Simulation summary

Calculations on a (100)-oriented IrB surface (space group Pnma, No. 62) (11.5 Å thick layer) with PBEsol yield a DOS within ~0.2 eV of E$_{F}$ of 0.143 states/eV per atom.
With PBEsol, we obtain for a (010) film of PtPd4Bi (about 8 Å thick (on the ordered crystal's own axes)) a DOS within ~0.2 eV of E$_{F}$ of 0.968 states/eV per atom.
With PBEsol, we obtain for a neutral missing Mg atom in MgRuSi$_{4}$ (space group Fmmm, No. 69) (24 atoms per supercell) (remark: doubtful: it relaxed to a cell whose proportions differ from the given one's by over 8%) a DOS within ~0.4 eV of E$_{F}$ of 0.215 states/eV per atom.
Calculations on a neutral Ga-on-Rh antisite in Sc4RhZnGa2 (space group R-3m) (32-atom cell) with PBEsol yield a DOS within ~0.4 eV of E$_{F}$ of 0.553 states/eV per atom.